Computed values

- Zr3As4 in I-43d, -2.4% [001] uniaxial strain, lateral dimensions fixed: DFT (r2SCAN) ⟨dNN⟩ 2.744 Å, shortest As nearest-neighbour distance 2.736 Å, longest As bond length in the first coordination shell 3.083 Å
- In2BaO4 in R-3m, +3.6% shear, axes [1-100] and [11-20]: HSE06+D3 ⟨dNN⟩ 2.109 Å, shortest Ba nearest-neighbour distance 2.630 Å, longest Ba bond length in the first coordination shell 2.631 Å
- AgY4Mg3 in P4/mmm, -1.5% biaxial (110) strain at constant perpendicular cell length: DFT (r2SCAN) ⟨dNN⟩ 3.186 Å, shortest Ag nearest-neighbour distance 3.131 Å, longest Ag bond length in the first coordination shell 3.165 Å
- Cu2Ag2EuLaGe4 in C222, lattice fixed to that of SrEuAg2Cu2Ge4: DFT-PBEsol ⟨dNN⟩ 2.653 Å, average of the 16 shortest interatomic distances from the La site 3.317 Å